DFT results

Mo7CrN8 in P3m1, no. 156, nitrogen-site fluorine (site 4 of 4), 4.17% F substitution by DFT-PBEsol → electronic DOS in a window of about ±0.4 eV centered on the Fermi energy 0.436 states/eV per atom
Y4Ag4SeS3Te4 in Cm, no. 8 by MACE-MPA-0 (machine-learned potential) → isotropic shear modulus μ (Hill approximation) 17.43 GPa, Hill-averaged Young's modulus 47.25 GPa, highest phonon frequency at q = 0 for the cell used in the calculation 267.7 cm⁻¹, mixing energy relative to YAgSeTe and YAgSTe in the R-3m structure 1.844 meV atom⁻¹, polycrystalline Poisson's ratio ν (Hill average) 0.355, polycrystalline P-wave velocity 3.675 km/s
La2Ag2SiSn in P3m1, no. 156, neutral nitrogen interstitial, 24-atom host supercell by DFT-HSE06 → electronic DOS in a window of about ±0.4 eV centered on the Fermi energy 0.233 states/eV per atom
MnRh2Al3 (1 1 0) in P4/mmm, no. 123, 8.3 Å thin film by DFT-PBEsol → electronic DOS in a window of about ±0.2 eV centered on the Fermi energy 0.448 states/eV per atom, spin polarisation in the vicinity of the Fermi level -18.06 %, largest local magnetic moment (spin contribution) 2.935 Bohr magnetons
Mg2Zr6Co5Ru3 in Pm, no. 6 by DFT-PBEsol → mean atomic volume 15.5 Å3/atom
Cu3AsS4 in P-43m, no. 215, arsenic-site beryllium, 1-in-4 replacement by DFT-PBEsol → electronic DOS in a window of about ±0.4 eV centered on the Fermi energy 0.477 states/eV per atom
Ba3SnN in P63/mmc, no. 194 by DFT-HSE06 → electronic DOS in a window of about ±0.2 eV centered on the Fermi energy 0.818 states/eV per atom
Ta6CrRu (1 0 0) in I4/mmm, no. 139, 8.9 Å thin film by vdW-DF-cx (remark: doubtful: it includes the strain energy of another functional's geometry) → surface formation energy 3.18 J m⁻²
Mo2Re2S5Te2Se in Pm by DFT (LDA) (remark: doubtful: it includes the strain energy of another functional's geometry) → E_form -0.57 eV/atom
Zr3Ir2NiZn2Ga in Cm, no. 8, neutral gallium-on-iridium antisite defect, 27-atom supercell, referenced to the pure elements by rev-vdW-DF2 (remark: doubtful: it includes the strain energy of another functional's geometry) → E_f 0.81 eV
Ti2In in I4/mmm, Zr substituting for Ti, 1 in 18 by mBEEF (remark: doubtful: it includes the strain energy of another functional's geometry) → ΔE_sub 0.12 eV
ZrRuAl in Cmcm, (100) surface, 8.2 Å film by PET-MAD-S 1.6 (machine-learned potential) → surface formation energy 2.20 J m⁻²
BaNiSe2O8 in R-3, no. 148, oxygen-site phosphorus (3-fold site), 1-in-32 replacement by DFT-r2SCAN → total magnetic moment per cell 7 Bohr magnetons, largest local magnetic moment (spin contribution) 1.704 Bohr magnetons
Ga3N2P (1 0 0) in Imm2, no. 44, 6.8 Å thin film by PET-OMAD-S (machine-learned potential) → surface formation energy 1.08 J m⁻²
K2Te5 in C2/m, Br substituting for Te (4-fold site), 1 in 20 by DFT-PBEsol (remark: doubtful) → ΔE_sub -0.02 eV
Zr3S in P1, no. 1, neutral sulfur self-interstitial, 32-atom simulation cell, S-rich chemical potentials by DFT-r2SCAN → E_f -0.67 eV
Ta3NbP4 in Imm2 by DFT-r2SCAN → E_form -1.04 eV/atom
rhombohedral LaCuO3, lanthanum-site lutetium, 1-in-8 replacement by DFT-r2SCAN → a-axis length 5.437 angstrom, unit cell dimension c 13.30 angstrom, average nearest-neighbor distance at the 9-coordinate dopant site 2.497 angstrom, change in average atomic volume -0.511 %
HfZr4CN4 (0 1 0) in Imm2, no. 44, 6.8 Å thin film by DFT-PBEsol → electron work function 2.52 eV
In2GaP2As in Cm, (010) surface, 6.1 Å film by DFT-PBEsol → CBM depth below vacuum 4.70 eV
Hf5Al11 in P4mm, no. 99 by HSE12 → electronic DOS in a window of about ±0.4 eV centered on the Fermi energy 0.271 states/eV per atom
Ta4W, slab model of the (100) surface, ≈7-Å-thick layer, film plane {210} in the underlying cubic frame, outermost Ta exchanged for Mo by DFT-PBEsol → electronic DOS in a window of about ±0.2 eV centered on the Fermi energy 0.965 states/eV per atom
Pb5Sn2Se7 in P-1, no. 2, neutral lead-on-selenium antisite defect (next to 4 Pb and 2 Sn), 28-atom supercell, referenced to the pure elements by DFT-r2SCAN (remark: doubtful: it includes the strain energy of another functional's geometry) → E_f 2.80 eV
Ir2CoPt (11-20) in R3m, no. 160, 8.1 Å thin film by vdW-DF2 → net spin moment 0.48 μB per atom